DFT results

With r2SCAN, we obtain for CdZn3SeSTe2 (P3m1) (1 + 1 superlattice) a volume of 26.1 Å³ per atom.
Calculations on PdPtSi₄Zr₂ (Pm, no. 6) (superlattice with a 1 + 1 repeat) with PET-OMAD-S (machine-learned potential) yield a volume of 15.4 Å³ per atom.